Calculated properties

crystal & symmetry & system & theory & result \\
\hline
CdZnGeSe$_{4}$ & I$\bar{4}$ & -4.5% biaxial strain parallel to (001), zero out-of-plane strain & DFT (PBEsol) & mean electron effective mass 0.11 m_e \\
Ti2Mo5Co & Pmmm & - & PET-OMat-S (machine-learned potential) & volume 15.2 Å³/atom \\
Ta$_{4}$Os$_{2}$NiPdSn$_{4}$ & I$\bar{4}$ & - & HSE06 hybrid DFT & density 12.53 g/cm³; mean distance to the nearest neighbour 2.610 Å; lattice constant a 6.139 Å; lattice constant c 12.27 Å; mean distance from the Os site to its 8 nearest neighbours 2.663 Å \\
Ca$_{8}$BiAsTe$_{4}$Br$_{2}$ & C222 & - & PET-OMat-S (machine-learned potential) & formation energy -1.54 eV/atom \\